Calculated properties

formula; space group; system; method; result
cubic gallium(III) phosphide; F-43m, cubic; recoil event initiated on the gallium sublattice, E_recoil = 13.1 eV, single run, T = 0 K, N = 144 atoms, CN = 4 (P), PKA direction [-1 1 0.2], 43° off the PKA→P bond vector, impact parameter b = 0.5 Å to Ga 3.8 Å ahead; r2SCAN molecular dynamics; "PKA displacement magnitude Δr(t = 59.57 fs) 2.55 angstrom; PKA displacement magnitude Δr(t = 88.94 fs) 3.06 angstrom; PKA displacement magnitude Δr(t = 130.65 fs) 3.54 angstrom; PKA displacement magnitude Δr(t = 196.67 fs) 3.94 angstrom; PKA displacement magnitude Δr(t = 290.58 fs) 4.21 angstrom; PKA displacement magnitude Δr(t = 436.68 fs) 4.87 angstrom"
hexagonal gallium(III) nitride; P6_3mc, hexagonal; recoil event initiated on the gallium sublattice, wurtzite phase, primary knock-on atom with 4 N nearest neighbors, 192-atom simulation cell, T = 0 K, initial velocity toward one of them ~3° off the bond, 3° from the vector to a nearest neighbor and 108° from the c-axis, aimed 0.1 Å wide of the N atom 1.9 Å ahead, one 27.1 eV recoil event; r2SCAN molecular dynamics; "PKA displacement magnitude Δr(t = 58.8 fs) 2.14 angstrom; PKA displacement magnitude Δr(t = 86.1 fs) 2.34 angstrom; PKA displacement magnitude Δr(t = 129.55 fs) 2.49 angstrom; PKA displacement magnitude Δr(t = 192.88 fs) 2.70 angstrom; PKA displacement magnitude Δr(t = 290.49 fs) 2.85 angstrom; PKA displacement magnitude Δr(t = 434 fs) 3.24 angstrom"
molybdenum disulphide; -; recoil event initiated on the molybdenum sublattice, 2H stacking, CN = 6 (S), 150-atom cell, 0 K, cell parameters from r2SCAN+rVV10, launched in the [0.69 0.31 -1 -0.51] direction, 31° off the nearest bond, miss distance 1.2 Å from the S atom 2.1 Å in front, one MD trajectory, 22.6 eV PKA; r2SCAN molecular dynamics; PKA displacement magnitude Δr(t = 764.12 fs) 2.41 angstrom